First-principles data

| Compound | Space group | Case | Theory | Remark | Result |
|---|---|---|---|---|---|
| AlRu | Pm-3m | antiphase domain boundary on (110), with a shift of 1/2[1-11], after sliding sideways from the ideal structure, under 3% tensile strain along the plane's normal, counting the work against that constant stress | PBEsol on r2SCAN geometries | the same calculation in r2SCAN missed its lab check | fault energy 401 mJ/m² |
| CdSe | P6₃mc | T2 (I3) stacking fault on (0001) | r2SCAN | not checked against measurements | fault energy 1.2 mJ/m²; fault energy before relaxation 1.3 mJ/m² |
| AlSb | F-43m | intrinsic stacking fault on (111), under 3% compressive strain along the plane's normal, counting the work against that constant stress | r2SCAN | not checked against measurements | fault energy 43.4 mJ/m² |
| (111) ISF in zb-Zn₀.₇₅Cd₀.₂₅Se (random alloy) | - | without segregation | r2SCAN | this method missed its lab check | fault energy 11.4 mJ/m² |